HfSSe, sheet / DFT (LDA) (remark: doubtful) / ionization potential 5.85 eV
SnSe, sheet / hybrid DFT (HSE06) / ionization potential 4.40 eV